Computed values

[LDA+U] CoI2O6 [P21]: highest spin moment of any atom = 2.663 μ_B
[OFR2] FeLiO₃ [P1] (remark: not the ground state): highest spin moment of any atom = 2.188 μ_B
[HSE06+D3(BJ)] Hf2VS3Se3 [Cm], sheet, 2 layers: highest spin moment of any atom = 1.164 μ_B
[r2SCAN+rVV10] SnFeLa₂O₆ [R-3] (remark: not the ground state): highest spin moment of any atom = 3.549 μ_B
[PBEsol+SOC] NdTeCl, film, in (001) orientation,, thickness ≈ 8 Å, S substituted for the outermost Te: highest spin moment of any atom = 3.008 μ_B, maximum magnitude of the site-projected orbital moment = 1.904 μ_B
[HSE] NiAlS2 [I-42d]: highest spin moment of any atom = 0.933 μ_B
[r²SCAN] VNi₂PO₇ [Cm]: highest spin moment of any atom = 1.685 μ_B
[r²SCAN] TiEuO₃Cl (110) [C2/m], 10.7 Å thick film: highest spin moment of any atom = 6.047 μ_B
[r²SCAN] La4MnOS6 [P63mc] (remark: not the ground state): highest spin moment of any atom = 4.398 μ_B
[r2SCAN+D3(BJ)-ATM] OsFrF₆ (11-20) [R-3], 4.0 Å thick film: highest spin moment of any atom = 1.666 μ_B
[r²SCAN] Fr2PdH6 [Fm-3m], neutral H interstitial, 36-atom cell (remark: doubtful: two programs disagree under PBEsol): highest spin moment of any atom = 0.848 μ_B
[GGA-PBEsol] Zn₄Cd₁₂S₄AsSe₁₁ [P3m1] (remark: doubtful: the moment doesn't fit the electron count, so bands are partly filled on this k-mesh): highest spin moment of any atom = 0.159 μ_B